formula  symmetry  theory  ΔE<sub>f</sub> [eV atom⁻¹]
Ga<sub>3</sub>RuTi<sub>6</sub>  P2<sub>1</sub>/m, no. 11  r2SCAN  -0.48
RbCs<sub>4</sub>I<sub>5</sub>  Immm, no. 71  r²SCAN+rVV10  -1.75
InAu<sub>6</sub>Ba<sub>12</sub>  Im-3, no. 204  r2SCAN  -0.56
PtCu<sub>2</sub>Li<sub>3</sub>O<sub>6</sub>  C2/m, no. 12  r2SCAN  -1.26
RhNi<sub>3</sub>  C2/m, no. 12  r2SCAN  0.01
C<sub>29</sub>H<sub>20</sub>CoN<sub>2</sub>O<sub>3</sub>P  C2, no. 5  r²SCAN+rVV10  -0.03
RhFeCaC<sub>2</sub>  I-4m2, no. 119  r2SCAN  0.12
V<sub>2</sub>O<sub>4</sub>B  P2<sub>1</sub>/c, no. 14  r²SCAN+U  -2.52
C<sub>34</sub>H<sub>32</sub>Cl<sub>4</sub>CuN<sub>6</sub>O<sub>2</sub>  P-1, no. 2  r²SCAN+rVV10  -0.07
AlCuPd<sub>3</sub>  Cmcm, no. 63  r2SCAN  -0.57
K2TiO2S  #15  r2SCAN  -2.36
CsAlP2SeS6  C2  r²SCAN+rVV10  -0.76
Hf<sub>3</sub>Rb<sub>2</sub>OF<sub>12</sub>  R-3m, no. 166  r2SCAN  -3.91
AlGa<sub>2</sub>Pt<sub>5</sub>  Pbam, no. 55  r2SCAN  -0.71
BiLaNa<sub>2</sub>O<sub>4</sub>  P2/m, no. 10  r2SCAN  -2.12
CuPbLi<sub>2</sub>F<sub>8</sub>  Cmmm, no. 65  r²SCAN+U  -2.41
Mn6O11F  Cm  r²SCAN+U  -1.90
YLa<sub>2</sub>P<sub>2</sub>  P4/mbm, no. 127  r²SCAN+rVV10  -1.44
CuBiRbCl<sub>6</sub>  C2, no. 5  r²SCAN+rVV10  -1.31
TiZrSc<sub>2</sub>O  P4/mmm, no. 123  r2SCAN  -1.22
CuPdSr<sub>2</sub>P<sub>2</sub>  P-6m2, no. 187  r2SCAN  -1.04
PuBr2F4  P-1  r²SCAN+rVV10  -2.71
Sn<sub>2</sub>PdNiSr  I-4m2, no. 119  r2SCAN  -0.53
MgZnSe2  P3m1  r2SCAN  -1.07
AuLa<sub>2</sub>Te<sub>4</sub>  P2<sub>1</sub>/m, no. 11  r²SCAN+rVV10  -1.31
Sc<sub>8</sub>As<sub>3</sub>Te<sub>4</sub>Se  R-3m, no. 166  r2SCAN  -1.53
ScCoSr<sub>2</sub>PO<sub>3</sub>  P4/nmm, no. 129  r2SCAN  -2.60
Rh<sub>5</sub>CoSc<sub>2</sub>B<sub>2</sub>  P4/mbm, no. 127  r2SCAN  -0.76
TiAl<sub>2</sub>I<sub>6</sub>Br<sub>2</sub>  C2/m, no. 12  r²SCAN+U+rVV10  -0.94
IrCu5Al6  Immm  r2SCAN  -0.36
ZrY<sub>3</sub>P<sub>4</sub>  Cmmm, no. 65  r2SCAN  -1.78
Bi<sub>2</sub>Ga<sub>2</sub>Sr  P2/m, no. 10  r²SCAN+rVV10  -0.43